{"formula": "Pd2Sn3", "sg": "#194", "case": "(10-10)-plane biaxial strain: -3%", "xc": "BLYP", "density of states N(E) averaged over approximately EF ± 0.2 eV [states/eV per atom]": 0.336}
{"formula": "NbMoS4", "sg": "R3m", "case": "+3% shear strain between [11-20] and [1-100]", "xc": "HSE06+D3(BJ)", "density of states N(E) averaged over approximately EF ± 0.2 eV [states/eV per atom]": 0.328, "E_strained − E_unstrained [meV atom⁻¹]": 3.689, "τ [GPa]": 2.445}
{"formula": "Cu4PdSn", "sg": "#5", "xc": "HSE06 hybrid DFT", "density of states N(E) averaged over approximately EF ± 0.2 eV [states/eV per atom]": 0.204}
{"formula": "TaIrCoCu", "sg": "#216", "xc": "PBEsol+SOC", "density of states N(E) averaged over approximately EF ± 0.2 eV [states/eV per atom]": 0.354}
{"formula": "Pt5Ag", "sg": "Cmmm", "xc": "DFT-LDA", "density of states N(E) averaged over approximately EF ± 0.2 eV [states/eV per atom]": 1.157}
{"formula": "ZrCuAl", "sg": "#74", "case": "at the lattice parameters of TiCuAl", "xc": "DFT (PBEsol)", "density of states N(E) averaged over approximately EF ± 0.2 eV [states/eV per atom]": 1.008, "spin polarization near the Fermi level [%]": -0.55, "largest local magnetic moment (spin contribution) [μB]": 0.178}
{"formula": "HoCoC", "sg": "#131", "xc": "DFT (PBEsol)", "density of states N(E) averaged over approximately EF ± 0.2 eV [states/eV per atom]": 2.459, "spin polarization near the Fermi level [%]": -81.79, "largest local magnetic moment (spin contribution) [μB]": 3.678}
{"formula": "Ba4Zn3Al", "sg": "#25", "xc": "WC", "density of states N(E) averaged over approximately EF ± 0.2 eV [states/eV per atom]": 0.698}
{"formula": "RuIrCu2Al2", "sg": "#42", "xc": "r2SCAN+rVV10", "density of states N(E) averaged over approximately EF ± 0.2 eV [states/eV per atom]": 0.462}
{"formula": "Ti4CoCu3", "sg": "I4mm", "case": "+1.6% biaxial strain in the (001) plane", "xc": "MGGAC", "density of states N(E) averaged over approximately EF ± 0.2 eV [states/eV per atom]": 0.805}
{"formula": "Y3RhAgPdGa3", "sg": "#174", "case": "+1.5% [11-20] uniaxial strain", "xc": "r2SCAN meta-GGA", "density of states N(E) averaged over approximately EF ± 0.2 eV [states/eV per atom]": 0.742, "E_strained − E_unstrained [meV atom⁻¹]": 0.924, "uniaxial stress (tension positive) [GPa]": 0.926}
{"formula": "PtAuF4", "sg": "#12", "xc": "DFT (PBEsol)", "remark": "doubtful", "density of states N(E) averaged over approximately EF ± 0.2 eV [states/eV per atom]": 0.872}
{"formula": "Zr5Tl", "sg": "#65", "case": "(010)-plane biaxial strain: +1.6%", "xc": "r2SCAN meta-GGA", "density of states N(E) averaged over approximately EF ± 0.2 eV [states/eV per atom]": 1.143, "E_strained − E_unstrained [meV atom⁻¹]": 3.211, "⟨σ∥⟩ (tension positive) [GPa]": 1.244}
{"formula": "Pb2Zn3SeTe4", "sg": "Immm", "case": "on the lattice of Pb2Cd3SeTe4", "xc": "DFT (PBEsol)", "density of states N(E) averaged over approximately EF ± 0.2 eV [states/eV per atom]": 0.279}
{"formula": "CrMoP8", "sg": "#5", "xc": "r2SCAN meta-GGA", "density of states N(E) averaged over approximately EF ± 0.2 eV [states/eV per atom]": 0.095}
{"formula": "ZrFeS2", "sg": "#51", "xc": "r2SCAN meta-GGA", "remark": "not the ground state", "density of states N(E) averaged over approximately EF ± 0.2 eV [states/eV per atom]": 0.407, "spin polarization near the Fermi level [%]": -47.92, "largest local magnetic moment (spin contribution) [μB]": 3.057}